Calculated properties

Crystal & Symmetry & Case & Theory & Remark & E_form [eV] \\
\hline
Mg2Au4CuSn & R-3m & neutral Mg-on-Sn antisite, 32-atom cell, from the pure elements & AM05 & doubtful: it includes the strain energy of another functional's geometry & -0.84 \\
La5Rh2Bi & Fmmm & neutral Rh-on-Bi antisite, 32-atom cell, from the pure elements & DFT-HSE06 & doubtful: it includes the strain energy of another functional's geometry & 1.27 \\
In8AgCa2 & P4/mmm & V_Ag^×, 44-atom cell, chemical potentials of the pure elements & r²SCAN+D4 & - & 0.32 \\
Ag3Cs3P2 & R-3m & Cs_i^×, 32-atom cell, chemical potentials of the pure elements & PET-OMAD-S+D3(BJ) (machine-learned potential) & - & 1.92 \\
V6CrGe & Pm-3 & neutral V-on-Cr antisite, 32-atom cell, from the pure elements & PET-OMat-S (machine-learned potential) & - & 0.08 \\
ordered In0.375Al0.625N & Cm & V_In^× (site 3 of 3), 48-atom cell, chemical potentials of the pure elements & DFT-PBEsol & - & 6.17 \\
SnCa3 & P63/mmc & Sn_i^×, 24-atom simulation cell, Sn-rich chemical potentials & DFT-r2SCAN & - & -0.39 \\
Zn7AuY2 & P-4m2 & V_Zn^× (site 4 of 5), 30-atom cell, chemical potentials of the pure elements & DFT-PBEsol & - & 1.15 \\
SnPt2La5 & Fmmm & Sn_Pt^× (site 2 of 2), 32-atom cell, chemical potentials of the pure elements & DFT-r2SCAN & - & 1.04 \\
InLaMgSr & F-43m & La_Mg^×, 32-atom cell, chemical potentials of the pure elements & DFT-r2SCAN & - & 0.85 \\
CoY7I12 & R-3 & V_Y^× (6-fold site), 40-atom cell, chemical potentials of the pure elements & r²SCAN+rVV10 & doubtful: it includes the strain energy of another functional's geometry & 1.49 \\
Ga3In4P2As5 & R3m & P_i^×, 42-atom cell, chemical potentials of the pure elements & SCAN+rVV10 & doubtful: it includes the strain energy of another functional's geometry & 1.93 \\